Calculated properties

rhombohedral Rh<sub>4</sub>Sb<sub>4</sub>SeS<sub>3</sub> (space group #146), +3% biaxial strain parallel to (0001), zero out-of-plane strain | SCAN+rVV10 (remark: doubtful) | m<sub>e</sub>* 0.40 m₀
GdPt3Ge (space group P4mm), on the lattice of ScPt3Ge | PBEsol+SOC | magnetic moment per atom 1.4 μB/atom